DFT results

1. In8N3As5 in I-4m2, tetragonal, substitutional silicon on the arsenic site (site 1 of 2), sublattice concentration 1/10: PET-OMAD-S (machine-learned potential) substitution energy 1.30 eV
2. InGaAlSb3 in P2, Si substituting for In, 1 in 4: MS1 (remark: doubtful: it includes the strain energy of another functional's geometry) substitution energy 1.37 eV
3. In5GaN4As2 in P1, Sn substituting for As (next to 1 Ga and 3 In), 1 in 4: PET-OMAD-S (machine-learned potential) substitution energy 1.44 eV
4. Hf2Ni2AlSb in Fdd2, orthorhombic, substitutional scandium on the hafnium site, sublattice concentration 1/8: GGA-PBEsol substitution energy 0.20 eV
5. InGa3Se4 in Pmm2, orthorhombic, substitutional iodine on the selenium site (site 2 of 4), sublattice concentration 1/16: N12 (remark: doubtful: it includes the strain energy of another functional's geometry) substitution energy 1.54 eV
6. LiVSe2 in R3m, rhombohedral, substitutional iron on the vanadium site, sublattice concentration 1/7: MS-B86bl (remark: doubtful: it includes the strain energy of another functional's geometry) substitution energy 1.55 eV
7. stannite Cu2HgSnSe4 in I-42m, Zn substituting for Cu, 1 in 8: GGA-PBEsol substitution energy -0.37 eV
8. A15 Nb3Ir, substitutional germanium on the niobium site, sublattice concentration 1/24: r²SCAN+SOC substitution energy 0.48 eV
9. H2FePO5 in C2/c, Mn substituting for Fe, 1 in 4: GGA-PBEsol (remark: not the ground state; doubtful: the cell isn't fully relaxed) substitution energy -1.34 eV
10. Fe2GaAl in Pm-3m, cubic, substitutional copper on the gallium site (site 1 of 2), sublattice concentration 1/8: MACE-MPA-0 (machine-learned potential) substitution energy 0.60 eV
11. TiSe2 in C2/m, monoclinic, substitutional indium on the titanium site, sublattice concentration 1/12: r²SCAN+D3(BJ) substitution energy 3.04 eV
12. Sc2GeS in R-3m, N substituting for S, 1 in 7: r²SCAN substitution energy 1.94 eV
13. L10 VRh, substitutional cadmium on the rhodium site, sublattice concentration 1/16: r²SCAN+D3(BJ) substitution energy 1.54 eV
14. La5Ir2O12 in C2/m, monoclinic, substitutional manganese on the iridium site, sublattice concentration 1/4: r²SCAN+rVV10 (remark: doubtful: it includes the strain energy of another functional's geometry) substitution energy -4.15 eV
15. Y2CBr2 in R-3m, rhombohedral, substitutional germanium on the carbon site, sublattice concentration 1/7: PET-OMat-S+D3(BJ) (machine-learned potential) substitution energy 0.08 eV
16. AgCu4AuSn2 in Amm2, orthorhombic, substitutional magnesium on the silver site, sublattice concentration 1/4: GGA-PBEsol substitution energy -0.33 eV